Simulation summary

Q: What does r2SCAN+rVV10 give for C13H10F3N3O2 [P-1, #2]?
A: The mean atomic volume is 9.6 Å^3/atom.

Task: estimate the r²SCAN result for Na3Mg2NpO6 [C2/m, #12].
Answer: mean atomic volume 11.8 Å^3/atom